{"formula": "Sc11Ag4In9", "sg": "Cmmm", "xc": "r²SCAN", "mean Bader charge on scandium atoms [e]": 1.42, "mean Bader charge on silver atoms [e]": -1.46, "mean Bader charge on indium atoms [e]": -1.08}
{"formula": "monoclinic AgCm2Cl8", "sg": "C2/m", "xc": "r2SCAN+rVV10", "Ag-projected spin moment magnitude from a calculation with spin-orbit coupling [Bohr magnetons]": 0.34, "Cm spin moment magnitude (with SOC) [Bohr magnetons]": 6.53, "total spin moment (SOC included) [μB per formula unit]": 12.68}
{"formula": "hexagonal Mg15Zn", "sg": "P-6m2", "xc": "r²SCAN", "worst-axis resistivity scaling figure of merit ρ_0 × λ [×10⁻¹⁶ Ω m²]": 13.1}
{"formula": "monoclinic Li4Cr3Ti5O16", "sg": "Cm", "xc": "r2SCAN+U", "magnetic moment [μ_B/atom]": 0.04}
{"formula": "Mg3Sb2", "sg": "Ia-3", "xc": "HSE", "calculated direct gap E_g^dir [eV]": 1.77, "calculated E_g (with SOC) [eV]": 1.55, "calculated minimum direct band gap with spin-orbit coupling [eV]": 1.55, "lab value": "Mg3Sb2 (P-3m1): band gap = 0.82 eV (0 K)"}
{"formula": "triclinic TlCaCo2Br8", "sg": "P-1", "xc": "r2SCAN+U+rVV10 shifted to the HSE06 gap", "long-wavelength refractive index": 2.44, "high-frequency dielectric constant": 5.96, "refractive index at a wavelength of 589 nm": 1.84, "birefringence in the long-wavelength limit": 0.691, "589 nm birefringence": 0.285, "direct-transition absorption onset at α = 1 × 10⁴ cm⁻¹ [eV]": 0.70}
{"formula": "tetragonal CePaAsN2", "sg": "I4mm", "xc": "r²SCAN", "energy offset between the first and second valence bands [eV]": 0.00}
{"formula": "Y2Ir3PdSi4", "sg": "P-4m2", "xc": "r²SCAN", "imaginary dielectric function ε_2 (interband only) at 3 eV": 8.0, "imaginary dielectric function ε_2 (interband only) at 5 eV": 8.2}
{"formula": "BaPt2BiAs", "sg": "P21/m", "xc": "r²SCAN", "Bi quadrupolar coupling magnitude [MHz]": 447, "highest-frequency Bi NQR line [MHz]": 72.8, "As-site V_zz [×10²¹ V/m²]": 4.65, "EFG asymmetry parameter η at the As site": 0.43, "As quadrupolar coupling magnitude [MHz]": 35.0, "highest-frequency As NQR line [MHz]": 18.0}
{"formula": "hexagonal Zr2MnNi3", "sg": "P6_3/mmc", "xc": "r²SCAN", "logarithmic volume derivative of the magnetic moment": 1.27, "bulk modulus (K) [GPa]": 152}
{"formula": "monoclinic SnH2I2", "sg": "C2/m", "xc": "r2SCAN+rVV10", "Sn-site V_zz [×10²¹ V/m²]": -9.82, "EFG asymmetry parameter η at the Sn site": 0.48, "I-site V_zz [×10²¹ V/m²]": -36.0, "EFG asymmetry parameter η at the I site": 0.92, "I quadrupolar coupling magnitude [MHz]": 598, "highest-frequency I NQR line [MHz]": 160}
{"formula": "Ti2N2F", "sg": "I4/mmm", "xc": "r²SCAN", "R(450 nm) [%]": 19, "R(550 nm) [%]": 17, "R(633 nm) [%]": 19, "R(650 nm) [%]": 20}
{"formula": "monoclinic LaRhSn", "sg": "C2/m", "xc": "r²SCAN", "imaginary dielectric function ε_2 (interband only) at 3 eV": 14, "imaginary dielectric function ε_2 (interband only) at 5 eV": 9.6}
{"formula": "orthorhombic ScPd4", "sg": "Imma", "xc": "r²SCAN", "formation enthalpy [eV atom⁻¹]": -0.65}
{"formula": "tetragonal FeIr3", "sg": "P4/mmm", "xc": "r²SCAN", "mean Bader charge on iron atoms [e]": 0.72, "mean Bader charge on iridium atoms [e]": -0.24}
{"formula": "monoclinic C5H8N4OS", "sg": "P2_1/c", "xc": "r2SCAN+rVV10", "S quadrupolar coupling magnitude [MHz]": 29.2, "highest-frequency S NQR line [MHz]": 16.2}
{"formula": "orthorhombic Ca2CuSn6", "sg": "Amm2", "xc": "r²SCAN", "imaginary dielectric function ε_2 (interband only) at 0.5 eV": 64, "imaginary dielectric function ε_2 (interband only) at 0.75 eV": 39, "imaginary dielectric function ε_2 (interband only) at 1 eV": 40, "imaginary dielectric function ε_2 (interband only) at 1.25 eV": 33, "imaginary dielectric function ε_2 (interband only) at 1.5 eV": 25, "imaginary dielectric function ε_2 (interband only) at 2 eV": 22}
{"formula": "MgCdSi2P4", "sg": "I-4", "xc": "r²SCAN", "electron eff. mass (ab plane) [m_0]": 0.34, "electron effective mass along [001] [m_0]": 0.59}
{"formula": "tetragonal La5InGa4", "sg": "P4/mmm", "xc": "r²SCAN", "V/N [Å^3/atom]": 27.6}
{"formula": "trigonal SrAlSnH", "sg": "P3m1", "xc": "r²SCAN", "shortest Al–H distance [Å]": 1.72, "shortest Sr–H distance [Å]": 2.64, "shortest Al–Sn distance [Å]": 2.68}
{"formula": "triclinic C18H6Br2Cl6N", "sg": "P-1", "xc": "r2SCAN+rVV10", "occupation n_2p per C atom": 2.6, "DOS-weighted average of E − E_VBM over occupied C 2p states [eV]": -5.66, "occupation n_1s per H atom": 0.7, "DOS-weighted average of E − E_VBM over occupied H 1s states [eV]": -6.52, "occupation n_2p per N atom": 3.5, "DOS-weighted average of E − E_VBM over occupied N 2p states [eV]": -4.08}
{"formula": "tetragonal LaZn2Al2", "sg": "I4/mmm", "xc": "r²SCAN", "R(450 nm) [%]": 59, "R(550 nm) [%]": 57, "R(633 nm) [%]": 55, "R(650 nm) [%]": 55}
{"formula": "orthorhombic TaCrCo", "sg": "Amm2", "xc": "r²SCAN", "mean Bader charge on tantalum atoms [e]": 0.82, "mean Bader charge on chromium atoms [e]": -0.05, "mean Bader charge on cobalt atoms [e]": -0.77}
{"formula": "hexagonal LuPtSn", "sg": "P-62m", "xc": "r²SCAN", "shear modulus of elasticity [GPa]": 61.6, "E [GPa]": 159, "Poisson's ratio σ": 0.29, "volumetric mass density [g/cm3]": 13, "bulk modulus (K) [GPa]": 126, "universal anisotropy index (5G_V/G_R + K_V/K_R − 6)": 0.23}